At the RPBE//rev-vdW-DF2 level, cyclo[C(O)CCH$_2$CHCHCCHCH]* + * → cyclo[C(O)CCHCHCHCCHCH]* + H* over Rh(100) shows an activation energy (E$_a$) relative to the adsorbed reactant state of 0.89 eV.
At the rev-vdW-DF2 level, the reaction Mo(CH2CHCH2)Cp(CO)2* → Mo(cyclo[CCHCHCHCH])(CH2CHCH2)(CO)2* + H* on Mo(110) precovered with 4.6 O per nm² (A = 1.75 nm²) (remark: this method missed its lab check on clean surfaces' barriers; the barrier may be too high, as the path starts above the reactants' lowest state) shows an activation energy (E$_a$) relative to the adsorbed reactant state of 1.46 eV and a transition-state energy relative to that on the clean surface, both referenced to the gas phase of 0.91 eV.
At the rev-vdW-DF2 level, RuCl2(CO)3(ads) → RuCl2(CO)2(ads) + CO(ads) on RuAl(100) (Al termination, H precoverage 13.0 nm⁻²) (cell cross-section 1.07 nm^2) (remark: this method missed its lab check on clean surfaces' barriers; the layer rearranges into a higher form than its reference, and a lower one may exist; it may split as it lands; the barrier may be too high, as the path starts above the reactants' lowest state) shows an activation energy (E$_a$) relative to the adsorbed reactant state of 0.72 eV.
According to r2SCAN+rVV10//rev-vdW-DF2, the reaction Ir(C2H4)2(Cp)* → Ir(C2H4)2* + (Cp)* on Ir(211) precovered with 7.7 CO per nm² (A = 1.82 nm²) (remark: the same calculation in rev-vdW-DF2 missed its lab check on clean surfaces' barriers; the barrier may be too high, as the path starts above the reactants' lowest state; DFT didn't follow the whole path) has an activation energy (E$_a$) relative to the adsorbed reactant state of 2.28 eV and a saddle-point energy with respect to the gaseous reactant of -0.06 eV.
According to RPBE//rev-vdW-DF2, the reaction Ru(dmpd)2* → Ru(CH3C(CH)CHC(CH2)CH3)(dmpd)* + H* on Ru(0001) precovered with 7.5 NH per nm² (1.59 nm² cell, dmpd: 2,4-dimethylpentadienyl) (remark: the layer has a lower arrangement that the search missed; the reactant is unbound in this method, so this means little) has an activation energy (E$_a$) relative to the adsorbed reactant state of 1.92 eV.
At the r2SCAN+rVV10//rev-vdW-DF2 level, CNH* dissociating to CN* + H* on Al/Cu-terminated η2-CuAl(001) (b < c < a) (remark: the same calculation in rev-vdW-DF2 missed its lab check) shows an activation energy (E$_a$) relative to the adsorbed reactant state of 0.99 eV.
At the optB88-vdW//rev-vdW-DF2 level, the dissociation of adsorbed Si$_2$Cl$_6$ into adsorbed SiCl$_2$SiCl$_3$ and adsorbed Cl on the Si-terminated (111) surface of CoSi$_2$ precovered with 8.1 Cl per nm² (A = 1.12 nm²) (remark: the same calculation in rev-vdW-DF2 missed its lab check on clean surfaces' barriers; the surface itself rearranges; the saddle has no imaginary mode on a rigid slab; the layer rearranges into a higher form than its reference, and a lower one may exist; the saddle is mainly another motion than the bond's breaking) shows an activation energy (E$_a$) relative to the adsorbed reactant state of 3.71 eV.
At the rev-vdW-DF2 level, the reaction Cu(hfac)(cod)* → Cu(cyclo[CCH2CH2CHCHCH2CH2CH])(hfac)* + H* on Al-terminated θ-CuAl2(001) precovered with 21.9 Cu per nm² (1.83 nm² cell, cod: 1,5-cyclooctadiene, hfac: hexafluoroacetylacetonate) (remark: this method missed its lab check on clean surfaces' barriers; the surface itself rearranges; the layer rearranges into a lower form than its reference; an adsorbed state may be short-lived; it may split as it lands; counts from the reactant's rearranged layer; the layer is metastable) shows an activation energy (E$_a$) relative to the adsorbed reactant state of 0.90 eV.
According to r2SCAN+rVV10//rev-vdW-DF2, the surface step SiBr$_3$N(CH$_3$)$_2$* → N(CH$_3$)$_2$* + SiBr$_3$* on molybdenum/silicon-terminated tetragonal MoSi$_2$(110) (remark: the same calculation in rev-vdW-DF2 missed its lab check; an adsorbate has partly split; only an estimate, as no saddle converged) has an activation energy (E$_a$) relative to the adsorbed reactant state of 1.18 eV.
According to rev-vdW-DF2, the reaction Hf(CH3O)(MeCp)2(NH2)* → Hf(MeCp)2(NH2)* + CH3O* on Hf/N-terminated HfN(100) (remark: this method missed its lab check) has an activation energy (E$_a$) relative to the adsorbed reactant state of 1.19 eV.
At the RPBE//rev-vdW-DF2 level, the reaction Sc(CH3)Cp2* → ScCp2* + CH3* on Al/Sc-terminated Al3Sc(111) (remark: an adsorbate's ring lies on the surface, and has nearly left its metal) shows an activation energy (E$_a$) relative to the adsorbed reactant state of 0.18 eV.
At the rev-vdW-DF2 level, the reaction Ti(CH3)(Cp)* → Ti(Cp)* + CH3* on Si/Ti-terminated C54-TiSi2(131) (axes a < b < c) (remark: this method missed its lab check) shows an activation energy (E$_a$) relative to the adsorbed reactant state of 1.04 eV.
According to rev-vdW-DF2, AlH$_2$(N(CH$_3$)$_2$)(ads) → AlH(N(CH$_3$)$_2$)(ads) + H(ads) on NiAl(100) (Al-terminated) (remark: this method missed its lab check) has an activation energy (E$_a$) relative to the adsorbed reactant state of 0.40 eV and a saddle-point energy with respect to the gaseous reactant of -2.70 eV.
At the optB88-vdW//rev-vdW-DF2 level, the reaction Ti(cyclo[CCHCHCHCH])(CH3)2(Cp)* → Ti(CH3)2(Cp)* + cyclo[CCHCHCHCH]* on Si/Ti-terminated Ti5Si3(0001) (remark: the same calculation in rev-vdW-DF2 missed its lab check; the program warned about an electronic state; an adsorbate's ring lies on the surface, and has nearly left its metal) shows an activation energy (E$_a$) relative to the adsorbed reactant state of 1.23 eV.
According to rev-vdW-DF2, the reaction Pt(Cp)* → Pt* + (Cp)* on Pt(111) (remark: this method missed its lab check) has an activation energy (E$_a$) relative to the adsorbed reactant state of 0.50 eV.
According to r2SCAN+rVV10//rev-vdW-DF2, the reaction AlCpCl2* → AlCl2* + (Cp)* on Al-terminated Ni2Al3(10-11) (remark: the same calculation in rev-vdW-DF2 missed its lab check) has an activation energy (E$_a$) relative to the adsorbed reactant state of 0.40 eV and a saddle-point energy with respect to the gaseous reactant of -2.05 eV.